Computed values

We ran r2SCAN on interstitial-type N defect near the boundary of a SiO2 layer on Si3N4 (d = 1.7 Å from interface 1 into a-SiO2, bonding: 3 Si (q = +1), 2 Si (q = -3)) (remark: one site in one model; includes a wider rearrangement of the stack; the defect moves or rebonds away from this site; not converged with the cell's size; its depth differs with its charge; the same calculation in HSE06 missed its lab check) and found that its (0/-1) charge transition level above the VBM of amorphous Si3N4 is 0.31 eV and its (-1/-3) charge transition level above the VBM of amorphous Si3N4 is 1.09 eV.